Computed values

| crystal | space group | functional | max. abs. magnetic moment per Mn atom (within atomic spheres) [Bohr magnetons] |
|---|---|---|---|
| hexagonal radium manganese oxide RaMnO3 | #194 | HSE06 | 2.59 |